Simulation summary

Calculations on WReTe4 [P-6m2, no. 187] (P = 6 GPa) with r2SCAN+rVV10 yield a lattice parameter a of 3.505 angstrom, a cell length c of 13.12 angstrom, a mass density of 10.47 g/cm3 and a mean nearest-neighbour distance of 2.682 angstrom.